{"formula": "beta-Si₃N₄", "sg": "P6₃/m", "case": "B atom occupying a Si lattice site paired with a C atom occupying a N lattice site, charge -1, spin 1/2, on the N site with 3 Si at a mean 1.73 Å, about Cs symmetry, nucleus: N with 3 Si at 1.73 to 1.75 Å, 2.95 Å from the atom with the most spin, mean of 2 alike", "xc": "r2SCAN on HSE06 geometries", "remark": "in a test radical the isotropic part was over 25% off the all-electron value", "¹⁴N isotropic hyperfine coupling constant [MHz]": 3.21, "b(¹⁴N) in A∥ = a + 2b [MHz]": 0.78}